compound	symmetry	case	method	remark	result
gas-phase dissociative electron attachment e⁻ + In(C5Me5)Me2 → InMe2⁻ + C5Me5	-	-	ωB97M-V//ωB97X-D3(BJ)	not checked against measurements	thermodynamic threshold (T = 0 K) 1.07 eV
amorphous InGaZnO$_{4}$	-	O atom (bonded to 2 In and 1 Ga; 3.17 Å from the defect) at interstitial H (charge +1; as a hydroxyl; nearest metals Zn at 2.5 Å, Ga at 2.5 Å, In at 2.6 Å, In at 3.4 Å and In at 3.4 Å)	LAK on r2SCAN geometries	such values missed their lab check; a learned potential made the glass	¹⁷O C_Q 5.30 MHz
(-111)-oriented monoclinic HfO$_{2}$ after surface hydroxylation (2.3 × 10¹⁴ terminal and 2.3 × 10¹⁴ bridging OH groups/cm²)	-	intact adsorbed trisilylamine, surface concentration Γ = 0.76 nm⁻²	r2SCAN on r2SCAN+rVV10 geometries	-	adsorption-induced vacuum level shift ΔE$_{vac}$ (relative to the surface without adsorbate) 0.19 eV
hydroxylated α-Al2O3(0001), with 15.3 bridging OH per nm²	-	recoil ejection of OH from the surface, kick along the outward normal to the group OH as a whole, which has 2 O-Al bonds to the surface and whose O lies 0.86 Å below the highest atom, 1.37 nm² cell at 0 K, one trajectory after a recoil of 8.56 eV	r2SCAN molecular dynamics	the fragment may still share charge with the slab where its flight was stopped	largest force drawing OH back toward the surface 2.86 eV/Å; outward normal displacement Δz of OH at the force maximum 0.63 angstrom; OH exit angle relative to the normal as it clears the surface 13 °; lateral kinetic energy of OH as it clears the surface 0.11 eV; kinetic part of the OH rovibrational energy at escape 0.05 eV; kinetic energy E$_{k}$ of the slab as the OH comes free of the surface 0.84 eV
NH$_{3}$ on O-terminated TiN(111), with a full O layer occupying the next N layer's sites	-	molecular adsorbate, areal density 1.08 nm⁻²	vdW-DF2	the slab relaxes otherwise than in r2SCAN+rVV10; an idealized termination	shortest bond from adsorbate N to surface Ti 2.21 angstrom
alpha-Si$_{3}$N$_{4}$	-	zinc atom occupying a silicon lattice site, at the 6c position, 4 × N at ⟨d⟩ = 1.73 Å	r2SCAN with HSE06 band edges	a further charge may be stable	maximum stable charge state 0.00 e; lowest stable defect charge state -2 e
gas-phase reaction SnCl(OH)3 → Sn(OH)3 + Cl	-	-	PBE0-D3(BJ)	-	BDE at 298 K 360.0 kJ/mol; ΔS$_{rxn}$ at 298 K and 1 bar 130 J/(mol K)
gas-phase dissociation AsCl2(NEtMe) → AsCl(NEtMe) + Cl	-	-	CCSD(T)//ωB97X-D3(BJ)	not checked against measurements	energy required to break the bond at T = 0 K 3.32 eV
amorphous SiO$_{2}$ surface with an OH density of 4.1 nm⁻²	-	reaction C2H2N3* + H2O → triazole + OH* at a full inhibitor layer of 1,2,4-triazole (bound by triazole + OH* → C2H2N3* + H2O; 3.4 per nm²), 1.45 nm² periodic slab model	r2SCAN+rVV10	one patch of a glass that a learned potential made; the slab has a lower form	q$_{Bader}$ of the reacting Si atom at the transition state 3.33 e; q$_{Bader}$ of the reacting O atom at the transition state -1.40 e; q$_{Bader}$ of the reacting H atom at the transition state 0.61 e
AlSb	F-43m	90° Shockley partial, Burgers vector 1/6⟨112⟩, line along ⟨110⟩, glide plane (111), core structure: glide set, with the double-period reconstruction, dipole array with cores 21 Å apart	r2SCAN	not checked against measurements	shortest Al–Sb bond in the Al dislocation core 2.62 angstrom; length of the most extended aluminum–antimony bond at the aluminum core 2.80 angstrom; d_Al-Al (Al core) 2.60 angstrom
4H-SiC	-	oxygen interstitial complexed with a nitrogen atom occupying a carbon lattice site, 4H polytype, charge -1, Cs symmetry, local vibrational mode: the 2nd highest of 2 found about its light atoms, mostly of atoms other than the defect's O and N, in a phonon gap	r2SCAN	its lab check passed, but had no case like this; further local modes may be missing	harm. freq. 664 cm^-1; ¹⁸O-labelled mode wavenumber in the harmonic approximation (label replacing the ¹⁶O of the defect) 663 cm^-1; harmonic wavenumber after ¹⁴N → ¹⁵N isotopic substitution at the defect N atom 662 cm^-1
gas-phase dissociative electron attachment e⁻ + Ta(NtBu)Br3 → Ta(NtBu)Br2 + Br⁻	-	-	r2SCAN-D4//ωB97X-D3(BJ)	not checked against measurements	thermodynamic threshold (T = 0 K) 0.99 eV
amorphous SiC:H with a hydrogen content of 42 at.% (simulation cell Si$_{40}$C$_{44}$H$_{60}$)	-	one H2O molecule, at one cell's bottleneck, in a ring of 9 Si and 9 C atoms, centred 1.53 Å from the nearest atom of the undisturbed glass, closest contact H to H 1.79 Å, at the transition state	r2SCAN+rVV10	the glass is a bond-switching model	harmonic vibrational frequency of the guest's highest mode with the glass atoms frozen 3790 cm^-1; 2nd largest harmonic wavenumber of the guest species with the host immobilized 3590 cm^-1; ω$_{harm}$ of the guest (3rd highest mode, fixed host) 1580 cm^-1; 4th highest harmonic normal-mode frequency of the gas species with the glass network fixed 640 cm^-1; 5th highest harmonic normal-mode frequency of the gas species with the glass network fixed 490 cm^-1; 6th highest harmonic normal-mode frequency of the gas species with the glass network fixed 380 cm^-1
bare Ru(0001) slab	-	reaction SiH2(NEt2)2 → C8H21N2Si* + H* (by C-H scission; SiH2(NEt2)2 = bis(diethylamino)silane), 1.57 nm² periodic slab model	r2SCAN+rVV10	not checked against measurements; other bonds change too	E(adsorbed products) − E(separated reactants) -4.32 eV
Si$_{2}$ON$_{2}$	Cmc2$_{1}$	barium atom occupying a silicon lattice site, at the chemical-potential limit giving the lowest formation energy, Δμ(Ba) = -3.15 eV, Δμ(Si) = -1.6 eV (elemental references)	r2SCAN with HSE06 band edges	not converged with the cell's size; not checked against measurements	E$_{form}$ at the VBM (q = 0) 8.82 eV; E$_{form}$ at the VBM (q = -1) 10.82 eV; E$_{form}$ at the VBM (q = -2) 13.86 eV; formation energy (E$_{F}$ = E$_{g}$/2) 7.25 eV
gas-phase reaction Al(CH3CH(CH3)O)(N(CH3)2)2 → Al(CH3CH(CH2)O)(N(CH3)2) + HN(CH3)2	-	-	ωB97M-V//PBE0-D3(BJ)	not checked against measurements	Δ$_{r}$H(298 K) 171.5 kJ/mol